DFT results

Task: estimate the r2SCAN result for the TaW2(001) surface in Fmmm (6.8 Å thick) (remark: doubtful: it includes the strain energy of another functional's geometry).
Answer: surface energy 3.65 J m⁻²

Task: estimate the PBE result for a neutral Cu interstitial in YNbO4 in P21 (24-atom cell, from the pure elements).
Answer: defect formation enthalpy ΔH_f 3.32 eV

Q: What does PET-MAD-S 1.6+D3(BJ) (machine-learned potential) give for Sc4InGa2AlN8 in Cm?
A: The K_0 is 213 GPa.

Task: estimate the PBE result for the RuCS(100) surface in Pmn21 (5.7 Å thick).
Answer: average nearest-neighbor distance 1.849 Å, separation of the film's two opposite outermost atomic planes 5.033 Å and minimum interatomic distance 1.761 Å

Q: What does PBEsol give for the Pb5SSe2Te2(010) surface in R3m (4.4 Å thick)?
A: The surface energy is 0.26 J m⁻².

Q: What does PBE give for a neutral Li vacancy in LiAlH4 in I41/a (60-atom cell, from the pure elements) (remark: doubtful: it includes the strain energy of another functional's geometry)?
A: The defect formation enthalpy ΔH_f is 3.58 eV.

Q: What does PBE give for the TiIn(110) surface in P4/mmm (8.4 Å thick) (remark: doubtful: it includes the strain energy of another functional's geometry)?
A: The surface energy is 1.16 J m⁻².

Q: What does PBE+D3 give for SnBi in Cmce?
A: The theoretical electronic band gap is 0.00 eV.

Q: What does PBEsol give for the GaAlO3(11-20) surface in R-3 (4.9 Å thick)?
A: The electron affinity (EA) is 4.88 eV.

Task: estimate the PBEsol result for LaAgF4 in R-3m.
Answer: K_0 61 GPa

Q: What does PBE give for a neutral Se vacancy (site 1 of 3) in a sheet of HfSSe (27-atom cell, from the pure elements) (remark: doubtful: it includes the strain energy of another functional's geometry)?
A: The defect formation enthalpy ΔH_f is 3.06 eV.

Experimentally, Sn (phase not stated) has a mean surface energy of 0.685 J/m² (at high temperature, zero creep).
Q: What does LDA give for the fcc elemental tin(110) surface (3.4 Å thick)?
A: The surface energy is 0.60 J m⁻².